Within AM05, substitutional Ti on the Cu site in chalcopyrite copper indium disulfide in I4̄2d (dopant: Ti, 10%) (remark: doubtful: the moment doesn't fit the electron count, so bands are partly filled on this k-mesh) is found to have a total spin magnetic moment of the cell of 2.037 μB and a highest spin moment of any atom of 1.481 μB. Within r²SCAN, substitutional Hf on the La site in Cl6 La1 Rb3 in R3̄ (sublattice concentration 1/4) is found to have a total spin magnetic moment of the cell of 1 μB and a highest spin moment of any atom of 0.567 μB.